First-principles data

Calculations on the 99Ru Mössbauer parameters of CaRu2Si2 (I4/mmm) with r²SCAN yield an isomer shift against Ru metal (Ru) of -0.30 mm/s, a quadrupole coupling (Ru) of 0.75 mm/s, a field gradient Vzz (Ru) of 9.64 ×10²¹ V/m² and a field gradient's asymmetry (Ru) of 0.00.
With r²SCAN, we obtain for the 99Ru Mössbauer parameters of Sc2RuPdC (P4/mmm) an isomer shift against Ru metal (Ru) of -0.05 mm/s, a quadrupole coupling (Ru) of -1.87 mm/s, a field gradient Vzz (Ru) of -24.2 ×10²¹ V/m² and a field gradient's asymmetry (Ru) of 0.00.
Calculations on the 99Ru Mössbauer parameters of WFeRu2 (P4/mmm) with r²SCAN yield an isomer shift against Ru metal (Ru) of 0.01 mm/s, a quadrupole coupling (Ru) of 0.41 mm/s, a field gradient Vzz (Ru) of 5.26 ×10²¹ V/m² and a field gradient's asymmetry (Ru) of 0.42.
Calculations on the 99Ru Mössbauer parameters of CaRu2C2 (Fddd) with r²SCAN yield an isomer shift against Ru metal (Ru) of -0.12 mm/s, a quadrupole coupling (Ru) of 0.47 mm/s, a field gradient Vzz (Ru) of 6.00 ×10²¹ V/m² and a field gradient's asymmetry (Ru) of 0.10.
Calculations on the 99Ru Mössbauer parameters of Sr3RuN3 (Cmcm) with r²SCAN yield an isomer shift against Ru metal (Ru) of 0.25 mm/s, a quadrupole coupling (Ru) of -0.49 mm/s, a field gradient Vzz (Ru) of -6.30 ×10²¹ V/m² and a field gradient's asymmetry (Ru) of 0.14.
Calculations on the 99Ru Mössbauer parameters of Ca3RuN3 (P6_3/m) with r²SCAN yield an isomer shift against Ru metal (Ru) of 0.34 mm/s, a quadrupole coupling (Ru) of 0.31 mm/s, a field gradient Vzz (Ru) of 3.97 ×10²¹ V/m² and a field gradient's asymmetry (Ru) of 0.40.
With r²SCAN, we obtain for the 99Ru Mössbauer parameters of Zr3RuGa3Ge2 (P-62m) an isomer shift against Ru metal (Ru) of -0.26 mm/s, a quadrupole coupling (Ru) of 0.16 mm/s, a field gradient Vzz (Ru) of 2.12 ×10²¹ V/m² and a field gradient's asymmetry (Ru) of 0.00.
With r²SCAN, we obtain for the 99Ru Mössbauer spectrum of Y8Ni2Ru (C2/m) an isomer shift against Ru metal (Ru) of 0.08 mm/s, a quadrupole coupling (Ru) of -0.24 mm/s, a field gradient Vzz (Ru) of -3.04 ×10²¹ V/m² and a field gradient's asymmetry (Ru) of 0.86.
With r²SCAN, we obtain for the 99Ru Mössbauer parameters of VRuPt2 (P4/mmm) an isomer shift against Ru metal (Ru) of -0.23 mm/s, a quadrupole coupling (Ru) of -0.21 mm/s, a field gradient Vzz (Ru) of -2.77 ×10²¹ V/m² and a field gradient's asymmetry (Ru) of 0.00.
With r²SCAN, we obtain for the 99Ru Mössbauer parameters of Mg2RuIrP2 (Ibam) an isomer shift against Ru metal (Ru) of -0.43 mm/s, a quadrupole coupling (Ru) of 0.18 mm/s, a field gradient Vzz (Ru) of 2.38 ×10²¹ V/m² and a field gradient's asymmetry (Ru) of 0.72.
Calculations on the 99Ru Mössbauer spectrum of Ru2Pt3 (R-3m) with r²SCAN yield an isomer shift against Ru metal (Ru) of -0.06 mm/s, a quadrupole coupling (Ru) of 0.04 mm/s, a field gradient Vzz (Ru) of 0.53 ×10²¹ V/m² and a field gradient's asymmetry (Ru) of 0.00.
Calculations on the 99Ru Mössbauer parameters of TiCrRuAl (F-43m) with r²SCAN yield an isomer shift against Ru metal (Ru) of -0.18 mm/s and a quadrupole coupling (Ru) of 0.00 mm/s.
With r²SCAN, we obtain for the 99Ru Mössbauer parameters of ZrRuAu2 (P4/mmm) an isomer shift against Ru metal (Ru) of -0.50 mm/s, a quadrupole coupling (Ru) of -0.49 mm/s, a field gradient Vzz (Ru) of -6.32 ×10²¹ V/m² and a field gradient's asymmetry (Ru) of 0.00.